Computed values

Compound & System & Method & Remark & Result \\
\hline
clean TiN(100) & reaction butanal → C4H8O* (in which its C bonds to the surface's N), supercell area of 1.16 nm² & r2SCAN+rVV10 & this method missed its lab check on barriers; the path was followed in a higher electronic state & activation energy E$_{a}$ referenced to the adsorbed state 0.80 eV; apparent barrier (transition state vs. separated reactants) -0.79 eV \\
bare Cu(111) & reaction SiH2(NEt2)2 → C8H21N2Si* + H* (by C-H scission; SiH2(NEt2)2 = bis(diethylamino)silane), 1.48 nm² cell & rev-vdW-DF2//r2SCAN+rVV10 & r2SCAN+rVV10 missed its lab check on barriers & activation energy E$_{a}$ referenced to the adsorbed state 0.98 eV; apparent barrier (transition state vs. separated reactants) -0.21 eV \\
α-cristobalite SiO$_{2}$(101) slab terminated by 4.9 single Si–OH groups per nm² of surface & etch step (*O)3Si(CF3) + HF(g) + H2O(g) → (*O)2SiF(CF3) + *OH + H2O(g) (HF breaking the Si-O back bond, with H2O as the proton's relay), in-plane cell area of 1.63 nm² & rev-vdW-DF2//r2SCAN+rVV10 & r2SCAN+rVV10 missed its lab check on barriers; a lower path may exist; the saddle may be that of another motion & forward barrier from the adsorbed state 1.69 eV; E(TS) − E(separated reactants) 0.37 eV \\
H-Si(100) surface (2×1, 1 H on each dimer atom) & etch step (*O)2(*SiH)SiF + HF(g) → (*O)(*SiH)SiF2 + *OH (HF breaking the Si-O back bond; O inserted in two of its back bonds), in-plane cell area of 1.18 nm² & HSE06-D3(BJ)//r2SCAN+rVV10 with a CCSD(T) cluster correction & r2SCAN+rVV10 missed its lab check on barriers & forward barrier from the adsorbed state 1.09 eV; E(TS) − E(separated reactants) 0.77 eV; ΔE‡_rev 1.18 eV \\
amorphous Si2N2O with 1.7 NH2, 3.4 OH and 3.4 NH per nm² & reaction N-H* + HfCp(NMe2)3 → N-Hf(C5H5)(NMe2)2* + HNMe2 (HfCp(NMe2)3 = (cyclopentadienyl)tris(dimethylamido)hafnium), 1.18 nm² cell & ωB97M-V//r2SCAN+rVV10 & r2SCAN+rVV10 missed its lab check on barriers; a lower path may exist; its edge-sharing tetrahedra may be unusually reactive; one patch of a glass that a learned potential made; the slab has a lower form & activation energy E$_{a}$ referenced to the adsorbed state 0.61 eV; apparent barrier (transition state vs. separated reactants) -0.42 eV \\
bare CoSi2(111), ending in a Si-Co-Si trilayer & etch step CCl4(g) → CCl3 (near the surface, with no covalent bond to it) + Cl (on 1 Co and 1 Si) (CCl4 breaking its C-Cl bond), 1.10 nm² cell & RPBE//r2SCAN+rVV10 & not checked against measurements; the path was followed in a higher electronic state & activation energy E$_{a}$, referenced to the adsorbed state 0.33 eV; energy of the transition state relative to the isolated reactants 0.57 eV; backward reaction barrier 0.50 eV; largest cumulative energy rise between any state and a later one on the reaction pathway 0.57 eV \\
Si0.5Ge0.5(100)-(2×1), with one H on each dimer atom & etch step (*Si)SiF3 + HF(g) + H2O(g) → *SiH + H2O(g) + SiF4(g) (HF breaking the last Si-Si back bond, with H2O as the proton's relay; once the site has reacted with 2 HF), at the Si that starts bonded to F at 1.58, F at 1.59, F at 1.59 and Si at 2.33 Å, whose 2.33 Å bond breaks, 1.22 nm² cell & r2SCAN+rVV10 & this method missed its lab check on barriers; a higher saddle may lie on the way; one random arrangement of the alloy; the saddle covers only a later part of the step & forward barrier from the adsorbed state 1.29 eV; E(TS) − E(separated reactants) 0.50 eV \\
amorphous Al$_{2}$O$_{3}$ with 7.2 OH/nm² & reaction OctSH → C8H17S* + H* (by S-H scission; OctSH = 1-octanethiol), supercell area of 2.22 nm² & rev-vdW-DF2//r2SCAN+rVV10 & r2SCAN+rVV10 missed its lab check on barriers; one patch of a glass that a learned potential made; the slab has a lower form & activation energy E$_{a}$ referenced to the adsorbed state 0.64 eV; apparent barrier (transition state vs. separated reactants) -0.53 eV \\
bare Mo(110) slab & reaction MoCl5 → MoCl5* (between the inhibitors) at a full inhibitor layer of butanethiol (bound by BuSH → C4H9S* + ½ H2; 5.9 per nm²), supercell area of 1.54 nm² & r2SCAN+rVV10 & not checked against measurements; the adsorbed precursor is ionized, so this holds only at about one per cell; the inhibitors move aside, over an unknown barrier; the top may be a constrained point on the way into the layer & activation energy E$_{a}$ referenced to the adsorbed state 2.62 eV \\
hydroxylated monoclinic HfO$_{2}$(-111) surface with terminal and bridging OH densities of 2.3 and 2.3 nm⁻², respectively & reaction O-Hf(NMe2)3* + H2O → O-Hf(NMe2)2(OH)* + HNMe2 (co-reactant's ligand exchange; following O-H* + Hf(NMe2)4 → O-Hf(NMe2)3* + HNMe2; the grafted Hf is bonded to two O of the surface), surface supercell of 1.31 nm² & ωB97M-V//r2SCAN+rVV10 & r2SCAN+rVV10 missed its lab check on barriers; the barrier may be largely the molecule's release from another site & E$_{a}$ (relative to the adsorbed state) 1.54 eV; apparent activation energy (TS relative to the separated reactants) 0.19 eV; barrier for the back reaction of the adsorbed products 1.13 eV \\
Pt(111) with a terrace O coverage of 0.9 nm⁻² & etch step *Pt + *O → PtO(g) (the Pt is an adatom, and takes O from the terrace), cell area 1.07 nm² & RPBE//r2SCAN+rVV10 & not checked against measurements; its electronic state is in doubt & activation energy E$_{a}$ 0.49 eV \\
amorphous Si$_{3}$N$_{4}$ (4.3 NH$_{2}$ and 4.3 NH per nm²) with MoF$_{6}$ chemisorbed at a surface N-H site as N-MoF$_{5}$* after loss of HF & reaction MoF5* + H2 → MoHF4* + HF, supercell area of 1.16 nm² & optB88-vdW//r2SCAN+rVV10 & not checked against measurements; its edge-sharing tetrahedra may be unusually reactive; one patch of a glass that a learned potential made; the precursor's own reaction is doubtful; the saddle may be that of another motion; the slab has a lower form & activation energy E$_{a}$ referenced to the adsorbed state 1.01 eV; apparent barrier (transition state vs. separated reactants) 0.90 eV \\
Cu2O(100) with 5.6 bridging OH per nm² (a model of copper's native oxide) & reaction O-H* + MoOF4 → O-MoF4(OH)*, 1.43 nm² cell & HSE06-D3(BJ)//r2SCAN+rVV10 & r2SCAN+rVV10 missed its lab check on barriers; an electron probably moves on adsorption; its electronic state is in doubt & activation energy E$_{a}$ referenced to the adsorbed state 1.31 eV \\
bare W(110) slab & reaction HCOOH → O2CH* + H* (by O-H scission), supercell area of 1.13 nm² & optB88-vdW//r2SCAN+rVV10 & r2SCAN+rVV10 missed its lab check on barriers & activation energy E$_{a}$ referenced to the adsorbed state 0.80 eV; apparent barrier (transition state vs. separated reactants) -0.98 eV \\
AlN(0001), with NH2 on three in four of the top Al atoms and NH3 on the rest & reaction Ru(PhEt)(Et-chd) → Ru(PhEt)* + Et-chd (Ru(PhEt)(Et-chd) = (1-ethyl-1,4-cyclohexadiene)(ethylbenzene)ruthenium), 1.00 nm² cell & optB88-vdW//r2SCAN+rVV10 & r2SCAN+rVV10 missed its lab check on barriers; a lower path may exist; crowded by its periodic images; from a constrained structure, not a true saddle; the polar slab has an unscreened field & activation energy E$_{a}$ referenced to the adsorbed state 2.11 eV \\
amorphous TiO$_{2}$ with 4.1 OH/nm² & reaction C3H9OSi* + H2 → C3H10OSi + H* at a full inhibitor layer of (dimethylamino)trimethylsilane (bound by SiMe3(NMe2) + H* → SiC3H9* + C2H7N; 3.4 per nm²), supercell area of 1.46 nm² & rev-vdW-DF2//r2SCAN+rVV10 & r2SCAN+rVV10 missed its lab check on layers' densities and losses; one patch of a glass that a learned potential made & activation energy E$_{a}$ referenced to the adsorbed state 1.76 eV; apparent barrier (transition state vs. separated reactants) 1.67 eV; ΔE$_{rxn}$ (separated reactants → adsorbed products) 1.63 eV; E(separated products) − E(separated reactants) 2.12 eV; gaseous product desorption energy 0.49 eV \\